Computed values

compound, space group, case, method, density of states N(E) averaged over approximately EF ± 0.4 eV [states/eV per atom], spin polarization ratio near the Fermi energy [%], net magnetic moment of the simulation cell (spin only) [μ_B], maximum atom-resolved spin moment [μ_B]
MgV2O4, R3m, "Au substituting for Mg (4-fold site), 1 in 4", HSE, 0.062, 100, 15, 1.680